Formula, Symmetry, Case, Functional, Result, experimental value
BeZn₃S₄, P3m1, -, PBEsol, mass density 3.846 g/cc; mean NN distance 2.236 Å; lattice parameter a 3.693 Å; lattice parameter c 12.19 Å; mean distance between the beryllium site and the 4 closest atoms 2.189 Å, -
perovskite KZnF₃, Pm-3m, -2% uniaxial strain along [001], PBEsol, mass density 4.047 g/cc; mean NN distance 2.182 Å; shortest F–X distance (X in the first shell) 1.989 Å; distance from F to its farthest first-shell neighbor 2.041 Å; average transverse strain 0.571 %, "unstrained KZnF3 (perovskite, Pm-3m): density 4.02 g/cm³"
HfSi3C2Ge2, P3m1, -, rVV10, mass density 5.771 g/cc; mean NN distance 2.133 Å; lattice parameter a 3.238 Å; lattice parameter c 13.69 Å; first-shell ⟨d⟩ at the Hf site 2.252 Å, -
Ta₂TiSi₆, C222, -, PBE, mass density 7.337 g/cc; mean NN distance 2.577 Å; lattice parameter a 4.773 Å; unit cell dimension b 8.295 Å; lattice parameter c 6.611 Å; mean distance between the titanium site and the 10 closest atoms 2.692 Å, -
NbCoAl₂, I-4m2, -, PBEsol, mass density 6.037 g/cc; mean NN distance 2.692 Å; lattice parameter a 3.807 Å; lattice parameter c 7.811 Å; mean distance between the cobalt site and the 12 closest atoms 2.715 Å, -
CdBe₄STe₄, Imm2, -, PBE, mass density 4.959 g/cc; mean NN distance 2.358 Å; lattice parameter a 4.035 Å; unit cell dimension b 19.93 Å; lattice parameter c 5.755 Å; mean distance between the beryllium site and the 4 closest atoms 2.425 Å, -
Fe2CoNi, Pmmm, -, PBEsol, mass density 8.818 g/cc; mean NN distance 2.472 Å; lattice parameter a 2.490 Å; unit cell dimension b 3.469 Å; lattice parameter c 5.000 Å; mean distance between the nickel site and the 12 closest atoms 2.483 Å, -
InAl₃N₄, Cm, -, r2SCAN, "mass density 4.501 g/cc; mean NN distance 1.917 Å; lattice parameter a 11.77 Å; unit cell dimension b 3.202 Å; lattice parameter c 5.574 Å; ∠(a, c) of the conventional cell 117.8 degrees", -
NbMoS₂Se₂, P3m1, -, PBE+D3(BJ), mass density 5.930 g/cc; mean NN distance 2.475 Å; lattice parameter a 3.286 Å; lattice parameter c 12.30 Å; mean distance between the molybdenum site and the 6 closest atoms 2.479 Å, -
SnGeCO, P3m1, -, r2SCAN, mass density 5.907 g/cc; mean NN distance 2.100 Å; lattice parameter a 3.684 Å; lattice parameter c 5.245 Å; mean distance between the tin site and the 4 closest atoms 2.208 Å, -
Mg₃Zr₂O₇, I4/mmm, -, PBEsol, mass density 3.880 g/cc; mean NN distance 2.051 Å; lattice parameter a 4.095 Å; lattice parameter c 18.75 Å; first-shell ⟨d⟩ at the Mg site 2.733 Å, -
Sn₃SeTe₂, P-3m1, -, PBEsol, mass density 6.495 g/cc; mean NN distance 3.064 Å; lattice parameter a 4.370 Å; lattice parameter c 10.67 Å; mean distance between the tin site and the 6 closest atoms 3.088 Å, -
ZrTiO₄, I4₁/a, -, PBEsol, mass density 5.288 g/cc; mean NN distance 1.895 Å; lattice parameter a 4.950 Å; lattice parameter c 10.41 Å; mean distance between the titanium site and the 4 closest atoms 1.846 Å, "ZrTiO4 (orthorhombic, Pbcn): density 5.15 g/cm³ (theoretical density from unit cell)"
HfSnSe4, R-3m, -, PBE, mass density 6.734 g/cc; mean NN distance 2.799 Å; lattice parameter a 4.625 Å; lattice parameter c 24.48 Å; mean distance between the selenium site and the 10 closest atoms 3.240 Å, -
C15 MgZn₂, -, -, PBE, mass density 5.135 g/cc; mean NN distance 2.758 Å; lattice parameter a 7.375 Å; mean distance between the magnesium site and the 16 closest atoms 3.092 Å, "MgZn2 (η', distorted Ni2In (B8_2) type, P21/m): density 4.34 g/cm³ (density from lattice constants, precipitate in Al-Zn-Mg alloy, electron diffraction)"
YB₅C, P4mm, -, PBE, mass density 3.855 g/cc; mean NN distance 1.766 Å; lattice parameter a 4.148 Å; lattice parameter c 3.879 Å; mean distance between the yttrium site and the 24 closest atoms 2.993 Å, -